La4AgIn12 in Im-3m
functional: DFT (r2SCAN)
incompressibility: 59 GPa

Cr<sub>2</sub>MoB<sub>4</sub> in Immm
functional: DFT (r2SCAN)
shortest B–B bond length: 1.77 Å
nearest-neighbour bond length d(Cr–B): 2.18 Å
nearest-neighbour bond length d(Mo–B): 2.35 Å

ScYGeO<sub>5</sub> in C2/c
functional: DFT (r2SCAN)
E<sub>g</sub> (r2SCAN, no SOC): 4.31 eV

Ga<sub>2</sub>Cu<sub>8</sub>Mn in C2/m
functional: DFT (r2SCAN)
enthalpy of formation: -0.06 eV per atom

Cr3SeI4Cl3 in P3m1
functional: r2SCAN+U+rVV10
nearest-neighbour bond length d(Cr–Cl): 2.39 Å
nearest-neighbour bond length d(Cr–Se): 2.49 Å
nearest-neighbour bond length d(Cr–I): 2.73 Å

VNb<sub>2</sub>Mg<sub>2</sub>O<sub>8</sub> in C2/c
functional: r2SCAN+U
distance to the convex hull: 10 meV atom⁻¹
volumetric mass density: 4.72 g/cm³

BaCaN in P3m1
functional: r2SCAN+rVV10
Ba 5p orbital occupancy per atom: 5.9
occupied Ba 5p band center relative to the Fermi level: -13.84 eV
N 2p orbital occupancy per atom: 4.8
occupied N 2p band center relative to the Fermi level: -2.23 eV

PdRhW in Cmcm
functional: DFT (r2SCAN)
shortest Rh–Rh bond length: 2.70 Å
nearest-neighbour bond length d(W–Rh): 2.70 Å
shortest Pd–Pd bond length: 2.72 Å

C<sub>18</sub>H<sub>24</sub>CdN<sub>10</sub>O<sub>6</sub> in P-1
functional: hybrid DFT (HSE06)
theoretical minimum direct band gap: 4.70 eV
bandgap calculated with spin–orbit coupling (SOC): 4.65 eV

ordered Rb<sub>1.5</sub>Na<sub>0.5</sub>CoBr<sub>4</sub> in P-3m1
functional: r2SCAN+U+rVV10 shifted to the HSE06 gap
direct-transition absorption onset at α = 1 × 10⁴ cm⁻¹: 4.25 eV
theoretical absorption onset relative to the band gap: 0.13 eV
direct-transition absorption onset at α = 10 × 10⁴ cm⁻¹: 4.51 eV
direct absorption coefficient at 589 nm: 0.00 per μm
ideal PCE at 0.5 μm absorber thickness (direct transitions only): 0.0 %

IrCo<sub>2</sub> in P6/mmm
functional: DFT (r2SCAN)
interband imaginary permittivity ε″ at 0.5 eV: 22
interband imaginary permittivity ε″ at 0.75 eV: 42
interband imaginary permittivity ε″ at 1 eV: 51
interband imaginary permittivity ε″ at 1.25 eV: 45
interband imaginary permittivity ε″ at 1.5 eV: 38
interband imaginary permittivity ε″ at 2 eV: 38

ReCePO in P4/nmm
functional: DFT (r2SCAN)
enthalpy of formation: -1.96 eV per atom

MnCu<sub>3</sub>Se<sub>4</sub> in I-42m
functional: DFT (r2SCAN)
electric field gradient V<sub>zz</sub> at Mn: 0.01 ×10²¹ V/m²
electric field gradient V<sub>zz</sub> at Se: -0.68 ×10²¹ V/m²
Se quadrupolar asymmetry parameter η<sub>Q</sub>: 0.56

Pt<sub>4</sub>ScCa<sub>2</sub>Ge<sub>3</sub> in P-4m2
functional: DFT (r2SCAN)
nearest-neighbour bond length d(Pt–Ge): 2.43 Å
nearest-neighbour bond length d(Sc–Pt): 2.66 Å
nearest-neighbour bond length d(Ca–Ge): 3.17 Å

Rb2PuSnSe4 in P2/m
functional: r2SCAN+rVV10
mean atoms-in-molecules (AIM) charge on Rb: 0.78 e
mean atoms-in-molecules (AIM) charge on Pu: 1.80 e
mean atoms-in-molecules (AIM) charge on Sn: 1.02 e
mean atoms-in-molecules (AIM) charge on Se: -1.10 e

HfMgSr<sub>2</sub>S<sub>5</sub> in Cmc2<sub>1</sub>
functional: DFT (r2SCAN)
effective hole mass along the crystallographic c axis: 0.48 m_e
hole eff. mass (a direction): 1.6 m_e
hole eff. mass (b direction): 2.0 m_e

Fe in Cmcm
functional: DFT (r2SCAN)
magnetic moment on the iron atom: 2.89 μB
observed: Fe (γ (fcc)): ordered moment 0.7 μB (for Fe, precipitates in fcc copper, 1.5-4.6 K, neutron diffraction)

Sn<sub>4</sub>PtPd<sub>3</sub>La<sub>2</sub> in P-4m2
functional: DFT (r2SCAN)
cell volume per atom: 22.8 Å^3/atom

Co<sub>5</sub>Mn<sub>2</sub>Ti in I4/mmm
functional: DFT (r2SCAN)
mean atoms-in-molecules (AIM) charge on Ti: 1.36 e
mean atoms-in-molecules (AIM) charge on Mn: 0.44 e
mean atoms-in-molecules (AIM) charge on Co: -0.45 e

Ga<sub>3</sub>RuSc<sub>3</sub>Si<sub>2</sub> in P-62m
functional: DFT (r2SCAN)
cell volume per atom: 16.9 Å^3/atom

TiLi<sub>2</sub>Rb<sub>2</sub>Se<sub>4</sub> in P4<sub>2</sub>/mcm
functional: r2SCAN+rVV10
cell volume per atom: 27.7 Å^3/atom

ferroelastic Pb<sub>3</sub>P<sub>2</sub>O<sub>8</sub>
functional: r2SCAN+rVV10
hole DOS effective mass: 6.7 m_e
effective valence band density of states (300 K): 4.3e+20 per cm³
energy offset between the first and second valence bands: 0.01 eV

AuBa<sub>2</sub>As in R3m
functional: r2SCAN+rVV10
enthalpy of formation: -1.03 eV per atom

MgPbCaO<sub>4</sub> in Imma
functional: hybrid DFT (HSE06)
theoretical minimum direct band gap: 2.60 eV
bandgap calculated with spin–orbit coupling (SOC): 2.60 eV
theoretical minimum vertical band gap in the presence of SOC: 2.60 eV